First-principles data

the gas-phase reaction of NiCl2 with CH3OH giving the oxidative-addition product NiH(CH3O)Cl2 was studied in ωB97X-D3(BJ), where its Ni Hirshfeld charge (first reactant) equals 0.41 e, its bond distance d(O–H) (reactant 2, reacting bond) equals 0.96 angstrom, its Mayer bond order (MBO) of the reactive O–H bond in the second reactant equals 0.98 and its Hirshfeld charge of the oxygen atom in the second reactant equals -0.26 e.